First-principles data

r2SCAN meta-GGA run on (1 0 0)-oriented Cu2SiS3 surface in Cmc21 finished: surface energy = 0.26 J/m²
r2SCAN meta-GGA run on HoCoGe3 in I4mm finished: Allen-Dynes logarithmic average frequency ω_ln calculated with the r2SCAN functional = 14.8 meV, λ⟨ω²⟩ (r2SCAN) = 108 meV²